Compound & Case & Functional & Remark & Minimum energy thermochemically required for the reaction at 0 K [eV] \\
\hline
gas-phase dissociative ionization e⁻ + HfMe → Hf + CH3⁺ + 2 e⁻ & - & r2SCAN-D4//ωB97X-D3(BJ) & not checked against measurements; an atom's spin-orbit lowering may be too small & 13.05 \\
CHF$_{2}$CF⁺ formation from gas-phase CHF$_{2}$CF$_{2}$ (e⁻ + CHF$_{2}$CF$_{2}$ → CHF$_{2}$CF⁺ + F + 2e⁻) & parent molecule: 1,1,2,2-tetrafluoroethyl radical & PBE0-D3(BJ)//ωB97X-D3(BJ) & not checked against measurements & 14.79 \\
gas-phase dissociative electron attachment e⁻ + Zn(NHtBu) → Zn + NHtBu⁻ & - & CCSD(T)//ωB97X-D3(BJ) & not checked against measurements & 0.13 \\
formation of the HfF$_{2}$⁺/O⁻ ion pair in electron collisions with free HfOF$_{2}$ molecules & - & PBE0-D3(BJ)//ωB97X-D3(BJ) & not checked against measurements & 13.01 \\
gas-phase dissociative electron attachment e⁻ + C6H5Cl → C6H4Cl⁻ (SMILES Clc1[c]cccc1) + H & parent molecule: chlorobenzene & r2SCAN-D4//ωB97X-D3(BJ) & not checked against measurements & 3.10 \\
gas-phase dissociative ionization e⁻ + tBuCHO → (CH3)3CCO⁺ + H + 2 e⁻ & parent molecule: 2,2-dimethylpropanal & PBE0-D3(BJ)//ωB97X-D3(BJ) & - & 10.15 \\
the gas-phase dissociative ionization e⁻ + RuF2Cl → RuFCl⁺ + F + 2 e⁻ & - & ωB97M-V//ωB97X-D3(BJ) & not checked against measurements & 13.46 \\
the gas-phase ion-pair formation e⁻ + Ta(vinyl)Cl4 → TaCl4⁻ + C2H3⁺ + e⁻ & - & B2GP-PLYP-D3(BJ)//ωB97X-D3(BJ) & not checked against measurements; a ground state's spin is unsure & 9.70 \\
dissociative ionization channel e⁻ + InH$_{3}$(PH$_{3}$)(g) → InH$_{3}$⁺(g, loosely bound fragments) + PH$_{3}$(g) + 2 e⁻ & - & ωB97M-V//ωB97X-D3(BJ) & not checked against measurements & 10.01 \\
the gas-phase dissociative ionization e⁻ + GeMe(OMe)3 → Ge(OMe)3⁺ + CH3 + 2 e⁻ & - & PBE0-D3(BJ)//ωB97X-D3(BJ) & not checked against measurements & 10.45 \\
gas-phase dissociative electron attachment e⁻ + SiCl3(StBu) → SiCl3 + StBu⁻ & - & ωB97M-V//ωB97X-D3(BJ) & not checked against measurements & 1.75 \\
formation of the BFCl⁺/F⁻ ion pair in electron collisions with free BF$_{2}$Cl molecules & - & CCSD(T)//ωB97X-D3(BJ) & not checked against measurements & 11.74 \\
formation of the ReF$_{4}$⁺/F⁻ ion pair in electron collisions with free ReF$_{5}$ molecules & - & ωB97M-V//ωB97X-D3(BJ) & not checked against measurements & 10.53 \\
reaction MgO(g) + e⁻ → Mg⁺(g) + O⁻(g) + e⁻ & - & B2GP-PLYP-D3(BJ)//ωB97X-D3(BJ) & not checked against measurements & 8.40 \\
the gas-phase ion-pair formation e⁻ + PtCl4 → PtCl3⁺ + Cl⁻ + e⁻ & - & PBE0-D3(BJ)//ωB97X-D3(BJ) & not checked against measurements & 8.28 \\
the gas-phase dissociative ionization e⁻ + MoBr(CO) → MoBr + CO⁺ + 2 e⁻ & - & r2SCAN-D4//ωB97X-D3(BJ) & not checked against measurements & 15.48 \\
gas-phase dissociative electron attachment e⁻ + SnMe3F → SnMe3 + F⁻ & - & PBE0-D3(BJ)//ωB97X-D3(BJ) & not checked against measurements & 1.96 \\
gas-phase ion-pair formation e⁻ + Cu(acac)(CO) → Cu(acac)⁻ + CO⁺ + e⁻ & acac: acetylacetonato & B2GP-PLYP-D3(BJ)//ωB97X-D3(BJ) & not checked against measurements & 15.48 \\
the gas-phase dissociative ionization e⁻ + Ta(NEt2) → Ta + NEt2⁺ (rearranged) + 2 e⁻ & - & r2SCAN-D4//ωB97X-D3(BJ) & not checked against measurements; an atom's spin-orbit lowering may be too small & 8.91 \\
Cl-loss channel forming ZnI⁻ in DEA to gaseous ZnClI & - & PBE0-D3(BJ)//ωB97X-D3(BJ) & not checked against measurements & 2.01 \\
dissociative (e,2e) ionization of gas-phase Fe(OH) to OH⁺ and neutral Fe & - & B2GP-PLYP-D3(BJ)//ωB97X-D3(BJ) & not checked against measurements; a ground state's spin is unsure & 16.26 \\
the gas-phase dissociative ionization e⁻ + SnMe2(OMe) → SnMe(OMe) + CH3⁺ + 2 e⁻ & - & PBE0-D3(BJ)//ωB97X-D3(BJ) & not checked against measurements & 11.27 \\
gas-phase EI fragmentation pathway SiF(NCO) + e⁻ → [SiF]⁺ + NCO + 2e⁻ & - & B2GP-PLYP-D3(BJ)//ωB97X-D3(BJ) & not checked against measurements & 12.34 \\
gas-phase dissociative electron attachment e⁻ + ZnEt(iBu) → Zn(iBu)⁻ + C2H5 & - & B2GP-PLYP-D3(BJ)//ωB97X-D3(BJ) & not checked against measurements & 2.04 \\
the gas-phase ion-pair formation e⁻ + Mo(vinyl)F5 → MoF5⁻ + C2H3⁺ + e⁻ & - & ωB97M-V//ωB97X-D3(BJ) & not checked against measurements; far from the other functionals & 6.38 \\
the gas-phase ion-pair formation e⁻ + TaHF4 → TaHF3⁺ + F⁻ + e⁻ & - & ωB97M-V//ωB97X-D3(BJ) & not checked against measurements & 10.36 \\
gas-phase dissociative electron attachment e⁻ + Si(CH2SiMe3)F3 → Si(CH2SiMe3)F2 + F⁻ & - & r2SCAN-D4//ωB97X-D3(BJ) & not checked against measurements & 3.58 \\
gas-phase dissociative electron attachment e⁻ + ZnEt(OMe) → ZnEt⁻ + OCH3 & - & r2SCAN-D4//ωB97X-D3(BJ) & not checked against measurements & 2.76 \\
gas-phase dissociative ionization e⁻ + Pt(acac) → Pt⁺ + acac + 2 e⁻ & acac: acetylacetonato & B2GP-PLYP-D3(BJ)//ωB97X-D3(BJ) & not checked against measurements; includes a large, rough spin-orbit shift & 11.89 \\
gas-phase dissociative ionization e⁻ + Ru(allyl)I(CO) → RuI(CO)⁺ + allyl + 2 e⁻ & - & B2GP-PLYP-D3(BJ)//ωB97X-D3(BJ) & not checked against measurements & 11.83 \\
electron-capture-induced dissociation of vapor-phase Bi(SH) into SH and Bi⁻ & - & ωB97M-V//ωB97X-D3(BJ) & not checked against measurements & 1.16 \\
electron-induced cleavage of a free RhI(CO)$_{2}$ molecule into neutral RhI(CO), the CO⁺ fragment ion and 2 outgoing electrons & - & r2SCAN-D4//ωB97X-D3(BJ) & not checked against measurements; a ground state's spin is unsure & 16.12 \\